Calculated properties

Calculations on N on O's site in amorphous InGaZnO4 (cooled at 3 K/ps) (at an O site originally bonded to Ga at 1.82 Å, Zn at 1.91 Å, In at 2.07 Å) with HSE06 (relaxed in HSE06) (remark: a learned potential made the glass; not checked against measurements, and a related check on crystals missed; one site in one model) yield a donor ionization energy (1+/0) of 0.96 eV, an Ec − ε(0/1-) of 0.33 eV, an ε(1+/1-) − Ev of 1.99 eV, an ε(1+/0) − Ev of 1.68 eV and an acceptor ionization energy (0/1-) of 2.31 eV.
With r2SCAN+rVV10, we obtain for H2Se adsorbed on α-cristobalite SiO2(101) with 2.4 OSiMe3 and 2.4 OH per nm² (coverage 0.61 per nm², intact) (remark: one of several forms of this termination) a total Bader charge summed over the adsorbate atoms, net of nuclear charge of 0.04 e and an E_vac(after adsorption) − E_vac(before adsorption) of 0.03 eV.